Simulation summary

transition-state theory on rev-vdW-DF2//r²SCAN+rVV10 predicts that bis(ethylcyclopentadienyl)ruthenium adsorbed on a full inhibitor layer of aniline (bound by aniline + OH* → C6H6N* + H2O; 4.2 per nm²), less one molecule per cell, on non-crystalline HfO2 with 6.7 surface OH groups per square nanometer (1.19 nm² cell, gas at 10 Pa) (remark: not checked against measurements; one patch of a glass that a learned potential made; with estimated vibrations) has a log10 θeq of the intact molecule at 250 °C, neglecting reactions of -8.6. HSE06-D3(BJ)//r²SCAN+rVV10 predicts that the etch step (*Ge)3GeH + HBr(g) → (*Ge)2GeHBr + *GeH (HBr breaking the Ge-Ge back bond) on Ge(111), with one H on each top Ge atom (1.25 nm² cell) (remark: its k-points omit Γ, so the gap may be too wide) has a calculated energy gap Eg of the thin slab with its surface states prior to the reaction of 1.82 eV, a vacuum-referenced highest occupied eigenvalue of the slab prior to the step of -4.86 eV, a lowest unoccupied level of the slab relative to the vacuum level before reaction of -3.04 eV, a calculated electronic band gap of the thin slab in the transition structure, with surface states included of 1.63 eV and a calculated gap between the highest occupied and lowest unoccupied levels of the thin slab with adsorbed products, including surface states of 1.87 eV. HSE06 (partly with r²SCAN force constants) + T-matrix and Boltzmann transport predicts that a substitutional Al impurity at the Ga site in GaSb (neutral, 1e20 defects/cm³, 300 K, relaxation-time approximation) (remark: the same calculation in r2SCAN missed its lab check) has a phonon frequency at 50% thermal conductivity accumulation of 1.2 THz and a phonon MFP at 50% thermal conductivity accumulation of 640 nm. r2SCAN gives an O atom (bonded to 1 In, 1 Ga and 2 Zn; 3.63 Å from the defect) at an O vacancy holding two H (charge +2; as one H on metal and a hydroxyl; the missing O was bonded to 2 In and 1 Ga; nearest metals Ga at 1.8 Å, In at 2.4 Å, Zn at 2.9 Å, In at 3.0 Å and In at 3.7 Å) in melt-quenched amorphous InGaZnO4 (quench rate 270 K/ps) (remark: such values missed their lab check; a learned potential made the glass) an electric quadrupole coupling constant C_Q of the O-17 nucleus of -2.93 MHz and an asymmetry ηQ of the quadrupole coupling tensor of 0.37. r2SCAN gives interstitial H next to interstitial H in 4H-SiC (P63mc) (4H polytype, charge 0, C3v symmetry, local vibrational mode: the 3rd highest of 3, mainly a rattling of the whole H2 molecule) a fraction of the mode's kinetic energy on the other of the two defect H atoms of 0.36, a fraction of the mode's kinetic energy on one of the two H atoms of the defect of 0.34 and an angle of the mode eigenvector to the crystallographic c axis at the second of the defect's two hydrogen atoms of 0 degrees. HSE06 predicts that interstitial W in cubic SrTiO3 (remark: a lower state may be missing; an unsure finite-size correction; this method missed its lab check on levels) has a zero-phonon line energy E_ZPL for capture of a hole by the defect with charge +5 of 2.06 eV, a Franck-Condon shift dFC for capture of a hole by a center of charge +5 of 0.96 eV, an average vibrational quantum for hole capture by a center of charge +5 of 65 meV, a lower-bound Huang-Rhys factor for capture of a hole by the defect with charge +5 of 14.8, a classical barrier for nonradiative hole capture in charge state +5 of 0.31 eV and a luminescence band maximum for radiative capture of a hole by the defect with charge +5 of 1.09 eV. rev-vdW-DF2 predicts that substitutional I at the Ti site 4.7 Å below the Si-terminated C54-TiSi2(111) surface (axes a < b < c) (remark: the clean surface is partly reconstructed) has a h_I above the clean-surface top atomic plane of -4.94 angstrom, an I off-centering distance of 0.59 angstrom, a nearest I–Si separation of 2.52 angstrom, a nearest I–Ti separation of 2.83 angstrom, a q_Bader(I) of -0.48 e and a maximum displacement of the host atoms of 0.63 angstrom. RPBE predicts that a substitutional Ge impurity at the Sc site in L12 Al3Sc (#221) (remark: not checked against measurements) has a V_rel of 2.5 Å³, a rate of change of formation energy with (001) in-plane biaxial tensile strain of -21 meV/% and a strain derivative of the defect formation energy under uniaxial tension along [100] of -8 meV/%. binary-encounter-Bethe (BEB) theory on Hartree-Fock orbitals with an ωB97M-V threshold gives gaseous BiOF (name: fluorooxobismuth) (remark: not checked against measurements) a Maxwellian EII rate coefficient at kT_e = 2 eV of 1.3e-16 m³/s, a Maxwellian EII rate coefficient at kT_e = 3 eV of 1.1e-15 m³/s, a Maxwellian EII rate coefficient at kT_e = 5 eV of 7.6e-15 m³/s and a Maxwellian EII rate coefficient at kT_e = 10 eV of 4.1e-14 m³/s. CCSD(T)//ωB97X-D3(BJ) predicts that the gas-phase DI channel e⁻ + BFBr → 2e⁻ + BF⁺ + Br (remark: not checked against measurements) has a minimum energy thermochemically required for the reaction at 0 K of 13.03 eV. transition-state theory on r²SCAN+rVV10 gives tetrakis(dimethylamido)zirconium adsorbed on a full inhibitor layer of (dimethylamino)trimethylsilane (bound by SiMe3(NMe2) + H* → SiC3H9* + C2H7N; 2.8 per nm²), less one molecule per cell, on non-crystalline SiO2 with 4.1 surface OH groups per square nanometer (1.45 nm² cell, gas at 10 Pa) (remark: not checked against measurements; one patch of a glass that a learned potential made; the slab has a lower form; with estimated vibrations) a log10 θeq of the intact molecule at 250 °C, neglecting reactions of -8.5. optB88-vdW//rev-vdW-DF2 gives H–P bond scission of PH* to H* + P* over the Al/Co termination of CoAl(110) (remark: the same calculation in rev-vdW-DF2 missed its lab check; the saddle is mainly another motion than the bond's breaking) an Ea from the adsorbed reactant of 0.40 eV.